Computed values

According to PET-MAD-S 1.6 (machine-learned potential), Al4 As1 P1 Sb2 in R3m, No. 160 has an E_f of -0.40 eV per atom.
According to GGA-PBEsol, As1 Hf2 P1 Rh2 in P-4m2, No. 115 has an E_f of -0.99 eV per atom.
At the PET-MAD-S 1.6 (machine-learned potential) level, ordered BaSe0.25Te0.75 in Pmmm, No. 47 shows an E_f of -2.22 eV per atom.
According to r²SCAN, Mg2 S1 Te3 Zn2 in Cm, No. 8 has an E_f of -0.89 eV per atom.
At the MACE-MPA-0+D3(BJ) (machine-learned potential) level, O1 S2 Y2 in Cmc2_1, No. 36 shows an E_f of -2.78 eV per atom.
At the r2SCAN-L level, Ag4Cu2Ga in I4/mmm (remark: doubtful: it includes the strain energy of another functional's geometry) shows an E_f of 0.13 eV per atom.
According to GGA-PBEsol, I6 In2 K3 Tl1 in Cm, No. 8 has an E_f of -1.09 eV per atom.
At the vdW-DF2 level, Rh3PtGa2 in P-3m1 (remark: doubtful: it includes the strain energy of another functional's geometry) shows an E_f of -0.17 eV per atom.
According to GGA-PBEsol, Al2 Mg2 Ni1 Pd3 in I4mm, No. 107 has an E_f of -0.72 eV per atom.
According to MS-B86bl, Ga1 Si2 Y1 in P4/mmm, No. 123 has an E_f of -0.27 eV per atom.
At the LDA level, post-aragonite SrCO3 (remark: doubtful: it includes the strain energy of another functional's geometry) shows an E_f of -2.52 eV per atom. In the lab, SrCO3 (Pnma) shows a formation enthalpy of -279.2 kcal/mol (crystalline).
According to GGA-PBEsol, Hg1 Pb2 S6 Sn3 in P-31m, No. 162 has an E_f of -0.36 eV per atom.